{"compound": "V single atom on a free-standing 1H-MoTe2 monolayer with a single O-for-Te substitution in the top Te layer", "method": "RPBE on r2SCAN+rVV10 geometries", "remark": "not checked against measurements; a trap on the path costs more to leave; from below, a trap on the path costs more to leave", "ΔE‡ for downward passage through the sheet, relative to the landing site on the upper face [eV]": 1.22, "through-layer migration barrier for an atom landing on the lower face, relative to its landing site [eV]": 0.70}
{"compound": "As2Se3 in non-crystalline form", "system": "reaction As-Se + HF → As-F + H-Se of one molecule with one As-Se bond, at the bond with the lowest-energy activated complex found", "method": "r2SCAN on r2SCAN+rVV10 geometries", "remark": "barely checked against measurements; a learned potential made the glass; probably about 0.2 eV too low, to judge by coupled cluster on molecules", "activation barrier ΔE‡ referenced to the molecule's most stable precursor state at the bond [eV]": 0.82}
{"compound": "antipolar orthorhombic (Pbca) HfO2 with Ga on 9.38% of the cation sites and V on 9.38% of the cation sites", "system": "stress-free, one quasi-random Hf26Ga3V3O64 cell", "method": "r2SCAN+rVV10", "effective coordination number of gallium": 5.2, "average bond length of Ga [Å]": 2.001, "effective coordination number of hafnium": 6.8, "average bond length of Hf [Å]": 2.126, "effective coordination number of vanadium": 4.6, "average bond length of V [Å]": 1.855}
{"compound": "bare amorphous HfO2", "system": "C atom (in C2H5O; bonded to 3 H and C) of reacted EtOH (split into C2H5O (on Hf) and H (on O)), coverage 0.84 per nm²", "method": "HSE06 ΔSCF on r2SCAN+rVV10 geometries", "remark": "not checked against measurements; one small patch, and a learned potential made the glass; other products may be lower", "carbon 1s core-level binding-energy shift relative to C bonded to 3 H and C in ethanol vapour [eV]": -0.51}
{"compound": "intermediate 1 in the scission of the In-P bond of InP (cluster model In(OH)2(H2O)-PH2) by H2SO4 in an aqueous medium", "system": "3 further explicit waters, etchant at 1 mol/L, its parts already together, a path on which the metal first binds the new group; at this point: with the bond whole and no new group other than water on the metal", "method": "B3LYP-D4/C-PCM", "In–P distance to the leaving group [Å]": 2.661}
{"compound": "reaction Ir(C2H4)2(acac)* → Ir(C2H4)(acac)* + C2H4* on Ir(111) precovered with 7.4 O per nm²", "system": "1.61 nm² cell, acac: acetylacetonate", "method": "rev-vdW-DF2", "remark": "this method missed its lab check on clean surfaces' barriers", "activation barrier relative to the adsorbed reactant [eV]": 1.05}
{"compound": "amorphous In-Ga-O with In:Ga = 2:1", "system": "O atom (bonded to 2 In and 1 Ga; 3.05 Å from the defect) at an O vacancy holding two H (charge +2; as one H on metal and a hydroxyl; the missing O was bonded to 2 In and 2 Ga; nearest metals Ga at 1.9 Å, In at 2.2 Å, In at 2.3 Å, Ga at 3.3 Å and Ga at 3.5 Å)", "method": "r²SCAN", "remark": "not checked against measurements; a learned potential made the glass; without the cell's charged background, about 0.2 eV higher per unit of positive charge; with the core hole its sign may differ", "initial-state O 1s core-level binding energy shift relative to the O average in the defect-free film [eV]": -0.08, "initial-state O 1s core-level binding energy shift relative to the same atom in the defect-free structure [eV]": 0.11}
{"compound": "wurtzite AlN", "system": "Si–Hf complex (Si_Al–Hf_Al), Q = -1, S = 1/2, point group ~Cs", "method": "DD-PBE0 on HSE06 geometries", "total aluminum spin population [electrons]": 0.20, "total hafnium spin population [electrons]": 0.37, "total nitrogen spin population [electrons]": 0.27, "total silicon spin population [electrons]": 0.16}
{"compound": "α-Al2O3", "space_group": "R-3c", "system": "Pd on Al's site, charge -2, spin 1/2, about C1 symmetry, nucleus: Pd with 6 O at 2.07 to 2.43 Å, part of the defect and with the most spin", "method": "PBEsol on HSE06 geometries", "spin-up minus spin-down electron count in the atom's Voronoi cell [electrons]": 0.718}
{"compound": "polar orthorhombic ZrO2 (space group Pca2_1) with 3.12% of the cations replaced by Al and 1.56% of the anions replaced by H", "system": "unstressed, one Zr31AlO63H SQS, uniform polarization inversion, polar → tetragonal → reversed polar", "method": "HSE06 on r2SCAN+rVV10 geometries", "calculated bandgap energy (at the transition state) [eV]": 5.54}
{"compound": "alpha-GaN", "system": "Os atom occupying a Ga lattice site (Os_Ga), +3 charge state, spin-1, near-C_3v symmetry", "method": "HSE", "total gallium spin population [electrons]": 0.17, "total nitrogen spin population [electrons]": 0.72, "total osmium spin population [electrons]": 1.11}
{"compound": "prereaction complex for gas-phase formation of Sn(CH3S)Cl and HCl from SnCl2 and CH3SH by protonolysis", "system": "singlet spin state", "method": "r2SCAN-D4//ωB97X-D3(BJ)", "remark": "not checked against measurements", "enthalpy at 298 K with respect to the infinitely separated reactants [kJ/mol]": -69.2}